{"formula": "Al₄Mo₃", "sg": "I4/mmm", "xc": "SOGGA", "DOS near E_F (about ±0.2 eV) [states/eV per atom]": 0.675}
{"formula": "MoS₃ (molybdenum trisulfide)", "sg": "Cmcm", "xc": "HSE06 hybrid DFT", "DOS near E_F (about ±0.2 eV) [states/eV per atom]": 0.206}
{"formula": "TaTiRh2", "sg": "P4/mmm", "xc": "TM", "DOS near E_F (about ±0.2 eV) [states/eV per atom]": 1.101, "Fermi-surface average of v_F [10⁵ m/s]": 4.059}
{"formula": "AuSrGe₂", "sg": "Cmcm", "case": "+2% biaxial strain in the (001) plane", "xc": "BEEF-vdW", "DOS near E_F (about ±0.2 eV) [states/eV per atom]": 0.353}
{"formula": "Pd₈Zr", "sg": "I4/mmm", "case": "at 8 GPa", "xc": "DFT (PBEsol)", "DOS near E_F (about ±0.2 eV) [states/eV per atom]": 0.905}
{"formula": "NbMo₂Ge₂", "sg": "P4/mbm", "xc": "DFT (PBEsol)", "remark": "doubtful", "DOS near E_F (about ±0.2 eV) [states/eV per atom]": 0.840}
{"formula": "Zn₄NbTi", "sg": "F-43m", "xc": "r2SCAN meta-GGA", "DOS near E_F (about ±0.2 eV) [states/eV per atom]": 1.011}
{"formula": "BiTiF6", "sg": "R-3", "xc": "r2SCAN meta-GGA", "DOS near E_F (about ±0.2 eV) [states/eV per atom]": 0.653, "near-E_F spin polarization [%]": 100, "max. atomic spin moment m_s [μ_B]": 0.899}
{"formula": "Bi2Te3-type indium(III) telluride", "sg": "R-3m", "case": "+2.25% uniaxial strain along [11-20], other dimensions held", "xc": "OFR2", "DOS near E_F (about ±0.2 eV) [states/eV per atom]": 0.264}
{"formula": "Mg2AlSi2", "sg": "Immm", "case": "-1.6% uniaxial strain along [010]", "xc": "DFT-LDA", "DOS near E_F (about ±0.2 eV) [states/eV per atom]": 0.322, "energy relative to the unstrained structure [meV per atom]": 2.818, "uniaxial stress σ (positive in tension) [GPa]": -3.103}
{"formula": "Si₂CGe", "sg": "Pmc2₁", "case": "-0.5% biaxial strain in the (100) plane", "xc": "AM05", "DOS near E_F (about ±0.2 eV) [states/eV per atom]": 0.080, "energy relative to the unstrained structure [meV per atom]": 0.603, "average in-plane normal stress (+ tensile, − compressive) [GPa]": -1.449}
{"formula": "Cd₄CuPd₅", "sg": "P4/mmm", "xc": "DFT (PBEsol)", "remark": "doubtful", "DOS near E_F (about ±0.2 eV) [states/eV per atom]": 0.267}